PET-MAD-S 1.6 (machine-learned potential) gives trigonal WCuAl (P3112) (remark: without LO-TO splitting) a highest-frequency Γ mode without LO–TO splitting of 371 cm⁻¹.

DFT (PBEsol) gives monoclinic Pt8PdAl2 (C2/m) (remark: without LO-TO splitting) a highest-frequency Γ mode without LO–TO splitting of 311 cm⁻¹.

PET-OMat-S (machine-learned potential) predicts that BaNiCu2 (R-3m) (remark: without LO-TO splitting) has a highest-frequency Γ mode without LO–TO splitting of 228 cm⁻¹.

PET-OMat-S (machine-learned potential) predicts that cubic VPd3 (Pm-3m) (remark: without LO-TO splitting) has a highest-frequency Γ mode without LO–TO splitting of 207 cm⁻¹.

WC gives Cs4KAu5 (P4/mmm) (remark: without LO-TO splitting) a highest-frequency Γ mode without LO–TO splitting of 135 cm⁻¹.

PET-OMat-S (machine-learned potential) predicts that tetragonal MgSc2Ni (P4/mmm) (remark: without LO-TO splitting) has a highest-frequency Γ mode without LO–TO splitting of 238 cm⁻¹.

DFT (PBEsol) predicts that tetragonal SrMg2InGe (I4mm) (remark: without LO-TO splitting) has a highest-frequency Γ mode without LO–TO splitting of 254 cm⁻¹.

MACE-MPA-0 (machine-learned potential) gives tetragonal Zr2MoCu (P4/mmm) (remark: without LO-TO splitting) a highest-frequency Γ mode without LO–TO splitting of 170 cm⁻¹.

DFT (PBEsol) gives BaAuGe2 (Cmcm) (remark: without LO-TO splitting) a highest-frequency Γ mode without LO–TO splitting of 201 cm⁻¹.

DFT (PBEsol) gives NbAu2 (Cmcm) (remark: without LO-TO splitting) a highest-frequency Γ mode without LO–TO splitting of 202 cm⁻¹.

PET-OMAD-S (machine-learned potential) predicts that monoclinic CsInBr2 (C2/c) (remark: without LO-TO splitting) has a highest-frequency Γ mode without LO–TO splitting of 103 cm⁻¹.

PET-OMat-S (machine-learned potential) gives MnFe3 (I4/mmm) (remark: without LO-TO splitting) a highest-frequency Γ mode without LO–TO splitting of 259 cm⁻¹.

DFT (PBEsol) gives tetragonal VAgAl2 (P4/mmm) (remark: without LO-TO splitting) a highest-frequency Γ mode without LO–TO splitting of 335 cm⁻¹.

DFT (PBEsol) gives tetragonal Nb2Mo (I4/mmm) (remark: without LO-TO splitting) a highest-frequency Γ mode without LO–TO splitting of 228 cm⁻¹.

DFT (PBEsol) gives monoclinic InAl4As3Sb2 (Cm) (remark: without LO-TO splitting) a highest-frequency Γ mode without LO–TO splitting of 348 cm⁻¹.

DFT (PBEsol) gives Sc4TiIn5 (P4/mmm) (remark: without LO-TO splitting) a highest-frequency Γ mode without LO–TO splitting of 221 cm⁻¹.

SevenNet-l3i5 (machine-learned potential) gives monoclinic FeCo4Ge (C2/m) (remark: without LO-TO splitting) a highest-frequency Γ mode without LO–TO splitting of 247 cm⁻¹.

DFT (PBEsol) predicts that tetragonal Sn3Sb2As (I4/mmm) (remark: without LO-TO splitting) has a highest-frequency Γ mode without LO–TO splitting of 145 cm⁻¹.

DFT (PBEsol) gives tetragonal ScTi2PtN (I4/mcm) (remark: without LO-TO splitting) a highest-frequency Γ mode without LO–TO splitting of 563 cm⁻¹.

DFT (PBEsol) gives orthorhombic Ga2AlPAs2 (Imm2) (remark: without LO-TO splitting) a highest-frequency Γ mode without LO–TO splitting of 415 cm⁻¹.

EAM (force field) predicts that PtAg3 (R-3m) (remark: without LO-TO splitting) has a highest-frequency Γ mode without LO–TO splitting of 178 cm⁻¹.

PET-MAD-S 1.6+D3(BJ) (machine-learned potential) gives monoclinic PbCdBr2I2 (C2/m) (remark: without LO-TO splitting) a highest-frequency Γ mode without LO–TO splitting of 139 cm⁻¹.

MACE-MPA-0 (machine-learned potential) gives monoclinic La6CO5 (C2/m) (remark: without LO-TO splitting) a highest-frequency Γ mode without LO–TO splitting of 327 cm⁻¹.

DFT (PBEsol) predicts that monoclinic Hf2Mo3Si4 (P21/c) (remark: without LO-TO splitting) has a highest-frequency Γ mode without LO–TO splitting of 451 cm⁻¹.